Calculated properties

| formula | symmetry | system | theory | remark | result |
|---|---|---|---|---|---|
| majindeite (Mo$_3$Mg$_2$O$_8$) | - | Ta$_\text{Mo}$ center, 1 of 6 replaced | r2SCAN meta-GGA | doubtful: a label or description may not fit the structure that was computed | density of states within about 0.4 eV of the Fermi energy 0.136 states/eV per atom |
| cubic GaCoRhNb | F-43m | Zn$_\text{Ga}$ center, 1 of 8 replaced | DFT (PBEsol) | - | density of states within about 0.4 eV of the Fermi energy 0.622 states/eV per atom; near-E$_F$ spin polarization 7.58 %; M$_{tot}$ per cell 14.49 Bohr magnetons; largest local magnetic moment (spin contribution) 1.325 Bohr magnetons |
| tetragonal Cu$_2$CaP$_2$ | I4/mmm | As$_\text{P}$ center, 1 of 18 replaced | DFT (PBEsol) | - | density of states within about 0.4 eV of the Fermi energy 0.294 states/eV per atom |
| trigonal Zr$_3$SSe$_4$Te | P3m1 | - | rVV10 | - | density of states within about 0.4 eV of the Fermi energy 0.198 states/eV per atom |
| MnAl12 | Im-3 | - | mTASK | - | density of states within about 0.4 eV of the Fermi energy 0.236 states/eV per atom |
| rhombohedral DyRbO$_2$ | R-3m | - | PBEsol+SOC | - | density of states within about 0.4 eV of the Fermi energy 1.144 states/eV per atom; largest local magnetic moment (spin contribution) 4.732 Bohr magnetons; magnitude of the largest atomic orbital magnetic moment 2.805 Bohr magnetons |
| trigonal GaMn$_8$Ti$_3$ | P3m1 | vanadium-for-titanium substitution (next to 1 Ga, 12 Mn and 3 Ti), 1 of 9 replaced | r²SCAN+rVV10 | - | density of states within about 0.4 eV of the Fermi energy 1.034 states/eV per atom |
| trigonal Zn$_6$Au$_3$Ca$_2$ | P31m | neutral V$_\text{Au}$ center, 33 atoms/cell | SOGGA | - | density of states within about 0.4 eV of the Fermi energy 0.425 states/eV per atom |
| tetragonal AlZn$_2$Rh$_4$Ti | P4/mmm | - | HSE06 hybrid DFT | - | density of states within about 0.4 eV of the Fermi energy 0.190 states/eV per atom |
| cubic Al$_2$YLa | Fm-3m | Pb$_\text{Al}$ center, 1 of 16 replaced | DFT (PBEsol) | - | density of states within about 0.4 eV of the Fermi energy 0.481 states/eV per atom |
| Ti2CGe | R-3m | neutral C vacancy, 28-atom cell | r2SCAN meta-GGA | - | density of states within about 0.4 eV of the Fermi energy 0.528 states/eV per atom |
| tetragonal Al$_4$Pt$_4$Sr$_3$ | I-42m | - | DFT (PBEsol) | - | density of states within about 0.4 eV of the Fermi energy 0.466 states/eV per atom |
| orthorhombic Y$_3$Si$_4$ | Cmcm | Ga$_\text{Si}$ center (next to 3 Si and 6 Y), 12.5% Ga-doped | DFT (PBEsol) | - | density of states within about 0.4 eV of the Fermi energy 0.462 states/eV per atom |
| triclinic Zn$_{11}$NiMg | P-1 | neutral O$_\text{i}$ center, 26 atoms/cell | HSE06 hybrid DFT | - | density of states within about 0.4 eV of the Fermi energy 0.233 states/eV per atom |
| pyrite-type RuO$_2$ | - | - | rev-vdW-DF2 | - | density of states within about 0.4 eV of the Fermi energy 0.570 states/eV per atom |
| trigonal Cu$_2$Ag$_7$ | P-3m1 | Pb$_\text{Ag}$ center (site 2 of 4), 1 of 28 replaced | r2SCAN meta-GGA | - | density of states within about 0.4 eV of the Fermi energy 0.280 states/eV per atom |
| monoclinic Ni$_8$Pt$_2$Fe | C2/m | - | HSE06 hybrid DFT | - | density of states within about 0.4 eV of the Fermi energy 0.363 states/eV per atom; near-E$_F$ spin polarization -38.85 %; largest local magnetic moment (spin contribution) 3.483 Bohr magnetons |
| 4H-NbSe$_2$ | - | Br$_\text{Se}$ center (site 1 of 4), 1 of 24 replaced | GFN1-xTB (tight binding) | doubtful: it relaxed to a cell whose proportions differ from the given one's by over 8% | density of states within about 0.4 eV of the Fermi energy 1.084 states/eV per atom |
| Hf5Si4 | P-31m | neutral Hf vacancy (8-fold site), 54-atom cell | HSE06 hybrid DFT | - | density of states within about 0.4 eV of the Fermi energy 0.357 states/eV per atom |
| tetragonal Pd$_5$LaCaAs$_2$ | P4/mmm | - | MGGAC | - | density of states within about 0.4 eV of the Fermi energy 0.288 states/eV per atom |
| monoclinic Al$_5$Ru$_6$Nb | C2/m | - | DFT (PBEsol) | - | density of states within about 0.4 eV of the Fermi energy 0.653 states/eV per atom |
| tetragonal RuZr$_5$ | P4/mmm | Y$_\text{Zr}$ center (site 3 of 3), 1 of 20 replaced | r2SCAN meta-GGA | - | density of states within about 0.4 eV of the Fermi energy 1.079 states/eV per atom |
| trigonal Pt$_2$RuO$_6$ | P-31m | - | optB88-vdW | - | density of states within about 0.4 eV of the Fermi energy 0.449 states/eV per atom; near-E$_F$ spin polarization -52.55 %; largest local magnetic moment (spin contribution) 1.243 Bohr magnetons |
| monoclinic Ag$_5$AuY$_6$ | P2/m | - | r2SCAN meta-GGA | - | density of states within about 0.4 eV of the Fermi energy 0.653 states/eV per atom |
| La6Ge3I5 | P-1 | neutral La vacancy (next to 4 Ge and 2 I), 28-atom cell | HISS | - | density of states within about 0.4 eV of the Fermi energy 0.223 states/eV per atom |
| hexagonal Ga$_4$Co$_2$Hf$_3$ | P-6 | - | HSE06 hybrid DFT | - | density of states within about 0.4 eV of the Fermi energy 0.338 states/eV per atom; arithmetic mean of the Voigt and Reuss shear moduli 74.94 GPa; modulus of elasticity (Hill average) 192.9 GPa; C11 242.2 GPa; C12 85.62 GPa; C13 127.6 GPa |
| V2MoFe | Pmma | - | r2SCAN meta-GGA | doubtful | density of states within about 0.4 eV of the Fermi energy 0.727 states/eV per atom; near-E$_F$ spin polarization 17.44 %; arithmetic mean of the Voigt and Reuss shear moduli 84.22 GPa; modulus of elasticity (Hill average) 217.0 GPa; largest local magnetic moment (spin contribution) 2.360 Bohr magnetons; isotropic Poisson ratio (VRH) 0.288 |
| As$_3$Se$_4$ | - | Sb$_\text{As}$ center (site 1 of 2) in a sheet, 1 of 12 replaced | r²SCAN+SOC | doubtful | density of states within about 0.4 eV of the Fermi energy 0.361 states/eV per atom |
| tetragonal Ir$_4$Y$_2$GeSi$_3$ | P-4m2 | neutral Si$_\text{i}$ center, 30 atoms/cell | HSE03 | - | density of states within about 0.4 eV of the Fermi energy 0.328 states/eV per atom |
| La4AgAl | P4/mmm | neutral Ag-on-La antisite (next to 4 Ag, 1 Al and 9 La), 24-atom cell | BEEF-vdW | - | density of states within about 0.4 eV of the Fermi energy 1.162 states/eV per atom |
| orthorhombic InPd$_2$ | Pnma | - | r2SCAN meta-GGA | - | density of states within about 0.4 eV of the Fermi energy 0.385 states/eV per atom |
| hexagonal Co$_3$Cr | P6$_3$/mmc | neutral H$_\text{i}$ center, 24 atoms/cell | r2SCAN meta-GGA | doubtful | density of states within about 0.4 eV of the Fermi energy 0.768 states/eV per atom; near-E$_F$ spin polarization -61.34 %; M$_{tot}$ per cell 7.275 Bohr magnetons; largest local magnetic moment (spin contribution) 2.926 Bohr magnetons |